r2SCAN meta-GGA run on interstitial hydrogen close to the interface of nitridated SiO2 on the polar faces of 4H-SiC, 4.9 Å into the 4H-SiC from interface 1, the Si face, (0001), of 4H-SiC against nitrided SiO2, bonded to 1 C + 1 Si at charge +1, bonded to 4 Si at charge -1 (remark: one site in one model; a metastable level in HSE06; the same calculation in HSE06 missed its lab check) finished: thermodynamic transition level ε(+1/0) relative to the 4H-SiC valence band maximum = 1.93 eV